Computed values

At the r2SCAN ΔSCF on r2SCAN+rVV10 geometries level, an O atom (bonded to H and C; donating an H bond to N) of intact adsorbed EtCOOH on clean TiN(100) surface (coverage 0.86 × 10¹⁴ cm⁻²) (remark: its lab check passed, but had no case like this; at best metastable, as a reacted form is lower; the hole is probably overscreened in this small cell) shows an E_B(O 1s) (E_F = 0, calibrated to one experimental line) of 533.81 eV.